Crystal, Space group, Method, Calculated band gap [eV]
Ti2Mo2C3N, Cmmm, BEEF-vdW, 0.00